Calculated properties

We ran r2SCAN+rVV10 on BaP [P$\bar{6}$2m, No. 189] (evaluated at temperature T = 300 K) and found that its lattice thermal conductivity (a) is 2.5 W/(m K), its lattice thermal conductivity (b) is 2.5 W/(m K) and its lattice thermal conductivity (c) is 2.6 W/(m K).
When Ba3MgPt2O9 [P63/mmc] (at 300 K) is calculated with r²SCAN (remark: metallic, and in good metals electrons carry most of the heat; the lattice part leaves out scattering by electrons, so may be too high), the lattice thermal conductivity (a) is 3.2 W/(m K), the lattice thermal conductivity (b) is 3.2 W/(m K) and the lattice thermal conductivity (c) is 3.3 W/(m K).
When Sr3VN3 [Cmcm] (at 600 K) is calculated with r²SCAN, the lattice thermal conductivity (a) is 2.0 W/(m K), the lattice thermal conductivity (b) is 2.1 W/(m K) and the lattice thermal conductivity (c) is 2.2 W/(m K).
We ran r²SCAN on RuIrF$_6$ [P312, No. 149] (evaluated at temperature T = 300 K) and found that its lattice thermal conductivity (a) is 8.8 W/(m K), its lattice thermal conductivity (b) is 8.8 W/(m K) and its lattice thermal conductivity (c) is 13 W/(m K).
We ran r²SCAN on SnO$_2$ [Pbcn, No. 60] (evaluated at temperature T = 600 K) and found that its lattice thermal conductivity is 9.1 W/(m K), its isotopically pure lattice thermal conductivity is 9.3 W/(m K), its lattice thermal conductivity in 100 nm grains is 6.2 W/(m K), its lattice thermal diffusivity is 2.9 mm²/s, its isochoric heat capacity is 3.16 MJ/(m³ K) and its heat capacity weighted anharmonic linewidth percent of frequency is 1.7.
We ran r²SCAN on RbGdO$_2$ [R$\bar{3}$m, No. 166] (evaluated at temperature T = 600 K) and found that its lattice thermal conductivity (a) is 3.8 W/(m K), its lattice thermal conductivity (b) is 3.8 W/(m K) and its lattice thermal conductivity (c) is 1.8 W/(m K).
We ran r²SCAN on SrPb$_2$O$_2$Se [P2$_1$/m, No. 11] (evaluated at temperature T = 600 K) and found that its lattice thermal conductivity (a) is 0.46 W/(m K), its lattice thermal conductivity (b) is 1.1 W/(m K) and its lattice thermal conductivity (c) is 0.52 W/(m K).
We ran r²SCAN on Cs$_2$Mo$_3$O$_9$(SeO$_3$) [P6$_3$, No. 173] (evaluated at temperature T = 600 K) and found that its lattice thermal conductivity (a) is 1.0 W/(m K), its lattice thermal conductivity (b) is 1.0 W/(m K) and its lattice thermal conductivity (c) is 0.48 W/(m K).
When Cs4ZrO4 [P21/c] (at 300 K) is calculated with r2SCAN+rVV10, the lattice thermal conductivity (a) is 0.55 W/(m K), the lattice thermal conductivity (b) is 0.56 W/(m K) and the lattice thermal conductivity (c) is 0.65 W/(m K).
We ran r2SCAN+rVV10 on SbOSe [C2] (at 300 K) and found that its lattice thermal conductivity is 2.0 W/(m K), its isotopically pure lattice thermal conductivity is 2.0 W/(m K), its lattice thermal conductivity in 100 nm grains is 1.6 W/(m K), its lattice thermal diffusivity is 1.2 mm²/s, its isochoric heat capacity is 1.73 MJ/(m³ K) and its heat capacity weighted anharmonic linewidth percent of frequency is 2.5.
When ScSbSe$_3$ [R3m, No. 160] (evaluated at temperature T = 600 K) is calculated with r2SCAN+rVV10, the lattice thermal conductivity is 1.6 W/(m K), the isotopically pure lattice thermal conductivity is 1.6 W/(m K), the lattice thermal conductivity in 100 nm grains is 1.2 W/(m K), the lattice thermal diffusivity is 0.97 mm²/s, the isochoric heat capacity is 1.61 MJ/(m³ K) and the heat capacity weighted anharmonic linewidth percent of frequency is 5.9.
We ran r2SCAN+U on Sr$_2$MnSi$_2$O$_7$ [P$\bar{4}$2$_1$m, No. 113] (evaluated at temperature T = 300 K) and found that its lattice thermal conductivity (a) is 1.6 W/(m K), its lattice thermal conductivity (b) is 1.6 W/(m K) and its lattice thermal conductivity (c) is 1.4 W/(m K).
We ran r2SCAN+rVV10 on RbInS$_2$ [I4/mcm, No. 140] (evaluated at temperature T = 300 K) and found that its lattice thermal conductivity is 3.4 W/(m K), its isotopically pure lattice thermal conductivity is 3.4 W/(m K), its lattice thermal conductivity in 100 nm grains is 2.5 W/(m K), its lattice thermal diffusivity is 2.4 mm²/s, its isochoric heat capacity is 1.45 MJ/(m³ K) and its heat capacity weighted anharmonic linewidth percent of frequency is 3.0.
We ran r2SCAN+rVV10 on MgZnTe$_2$ [Pna2$_1$, No. 33] (evaluated at temperature T = 300 K) and found that its lattice thermal conductivity is 9.7 W/(m K), its isotopically pure lattice thermal conductivity is 10 W/(m K), its lattice thermal conductivity in 100 nm grains is 3.6 W/(m K), its lattice thermal diffusivity is 7.6 mm²/s, its isochoric heat capacity is 1.28 MJ/(m³ K) and its heat capacity weighted anharmonic linewidth percent of frequency is 1.0.
When TaNbO2N2 [C2/m] (at 600 K) is calculated with r²SCAN, the lattice thermal conductivity (a) is 3.4 W/(m K), the lattice thermal conductivity (b) is 5.9 W/(m K) and the lattice thermal conductivity (c) is 3.2 W/(m K).
We ran r2SCAN+rVV10 on Sr$_2$Hf$_3$S$_8$ [C2/m, No. 12] (evaluated at temperature T = 600 K) and found that its lattice thermal conductivity (a) is 1.5 W/(m K), its lattice thermal conductivity (b) is 1.7 W/(m K) and its lattice thermal conductivity (c) is 2.1 W/(m K).
We ran r2SCAN+rVV10 on Ba2Ca2As2O [I4/mmm] (at 300 K) and found that its lattice thermal conductivity (a) is 4.5 W/(m K), its lattice thermal conductivity (b) is 4.5 W/(m K) and its lattice thermal conductivity (c) is 2.1 W/(m K).
We ran r²SCAN on BaAl$_2$GeS$_6$ [P1, No. 1] (evaluated at temperature T = 600 K) and found that its lattice thermal conductivity is 0.61 W/(m K), its isotopically pure lattice thermal conductivity is 0.61 W/(m K), its lattice thermal conductivity in 100 nm grains is 0.57 W/(m K), its lattice thermal diffusivity is 0.36 mm²/s, its isochoric heat capacity is 1.69 MJ/(m³ K) and its heat capacity weighted anharmonic linewidth percent of frequency is 5.7.
We ran r²SCAN on In$_2$TiO$_5$ [Pnma, No. 62] (evaluated at temperature T = 300 K) and found that its lattice thermal conductivity (a) is 5.3 W/(m K), its lattice thermal conductivity (b) is 5.9 W/(m K) and its lattice thermal conductivity (c) is 4.5 W/(m K).
When LuBi2O4Br [P4/mmm] (at 600 K) is calculated with r²SCAN, the lattice thermal conductivity (a) is 4.0 W/(m K), the lattice thermal conductivity (b) is 4.0 W/(m K) and the lattice thermal conductivity (c) is 0.74 W/(m K).
When Sr$_2$CoO$_2$Cl$_2$ [I4/mmm, No. 139] (evaluated at temperature T = 600 K) is calculated with r2SCAN+U, the lattice thermal conductivity (a) is 2.6 W/(m K), the lattice thermal conductivity (b) is 2.6 W/(m K) and the lattice thermal conductivity (c) is 0.61 W/(m K).
We ran r²SCAN on Ca$_2$HfS$_4$ [Cmmm, No. 65] (evaluated at temperature T = 300 K) and found that its lattice thermal conductivity (a) is 4.3 W/(m K), its lattice thermal conductivity (b) is 4.0 W/(m K) and its lattice thermal conductivity (c) is 8.8 W/(m K).
When AuF [P2$_1$/m, No. 11] (evaluated at temperature T = 300 K) is calculated with r2SCAN+rVV10, the lattice thermal conductivity (a) is 2.3 W/(m K), the lattice thermal conductivity (b) is 26 W/(m K) and the lattice thermal conductivity (c) is 3.6 W/(m K).
When CaMn$_2$As$_2$ [P$\bar{3}$m1, No. 164] (evaluated at temperature T = 600 K) is calculated with r²SCAN, the lattice thermal conductivity is 3.3 W/(m K), the isotopically pure lattice thermal conductivity is 3.3 W/(m K), the lattice thermal conductivity in 100 nm grains is 2.5 W/(m K), the lattice thermal diffusivity is 1.7 mm²/s, the isochoric heat capacity is 1.90 MJ/(m³ K) and the heat capacity weighted anharmonic linewidth percent of frequency is 2.0.